First-principles data

When SnSb3 (space group Pmm2) is calculated with DFT (r2SCAN), the ΔEf is 0.03 eV atom⁻¹.

When BiAgSiSe4 (space group P1) is calculated with PET-OMAD-S (machine-learned potential), the ΔEf is -0.26 eV atom⁻¹.

When MoZr2Ca (space group P4/mmm) is calculated with PBEsol+SOC (remark: doubtful: it includes the strain energy of another functional's geometry), the ΔEf is 0.15 eV atom⁻¹.

We ran DFT (r2SCAN) on VLa3Sb5 (space group P63/mcm) (remark: doubtful: it includes the strain energy of another functional's geometry) and found that its ΔEf is -1.02 eV atom⁻¹.

When BiIn2Cu2Co2Sb (space group P1) (ordering with P1 symmetry, 50% of pairs unlike) is calculated with optPBE-vdW (remark: doubtful: it includes the strain energy of another functional's geometry), the ΔEf is 0.15 eV atom⁻¹.

We ran DFT (r2SCAN) on Hf3Rh4Ni (space group P4/mmm) and found that its ΔEf is -0.78 eV atom⁻¹.

When Co2PtFe2Mn (space group P4mm) is calculated with MACE-MPA-0 (machine-learned potential), the ΔEf is -0.10 eV atom⁻¹.

We ran SevenNet-l3i5 (machine-learned potential) on RhCaF6 (space group R-3) and found that its ΔEf is -2.47 eV atom⁻¹.

When WMoO5 (space group Amm2) is calculated with DFT (PBEsol), the ΔEf is -2.09 eV atom⁻¹.

When PtSrI6 (space group R-3m) is calculated with PET-OMat-S+D3(BJ) (machine-learned potential), the ΔEf is -0.97 eV atom⁻¹.

When ordered LaSbO2I1.5Br0.5 (space group I4mm) is calculated with optB88-vdW, the ΔEf is -2.20 eV atom⁻¹.

When In2Si2O7 (space group P21/c) is calculated with DFT (r2SCAN), the ΔEf is -2.54 eV atom⁻¹.

We ran DFT (PBEsol) on ordered Ga0.6Al0.4P0.4Sb0.6 (space group I-4m2) and found that its ΔEf is -0.20 eV atom⁻¹.

When Sc3Zr3VBi2 (space group P-62m) is calculated with DFT (PBEsol), the ΔEf is -0.27 eV atom⁻¹.

When GeSSe (space group P2) is calculated with DFT (r2SCAN) (remark: doubtful: it includes the strain energy of another functional's geometry), the ΔEf is -0.30 eV atom⁻¹.

We ran DFT (r2SCAN) on VTiO3 (space group Pm-3m) (remark: not the ground state; doubtful) and found that its ΔEf is -2.27 eV atom⁻¹.

When TiNb2Ca3O9 (space group P-3m1) is calculated with DFT (r2SCAN), the ΔEf is -3.12 eV atom⁻¹.

When Co3Pt2PdNi2 (space group Pmmm) is calculated with DFT (PBEsol), the ΔEf is -0.04 eV atom⁻¹.

We ran DFT (LDA) on AlRhRuTi (space group F-43m) and found that its ΔEf is -0.99 eV atom⁻¹.

We ran MACE-MPA-0 (machine-learned potential) on SbGa3N2P2 (space group P3m1) and found that its ΔEf is 0.01 eV atom⁻¹.

When Ba5Se4Te (space group I4/m) is calculated with DFT (PBEsol), the ΔEf is -1.98 eV atom⁻¹.

We ran DFT (PBEsol) on Ti8W (space group I4/mmm) and found that its ΔEf is 0.07 eV atom⁻¹.

When AgGdS2 (space group I41md) is calculated with DFT (r2SCAN), the ΔEf is -1.53 eV atom⁻¹.

We ran DFT (r2SCAN) on NbTa2C3 (space group Cmcm) and found that its ΔEf is -0.72 eV atom⁻¹.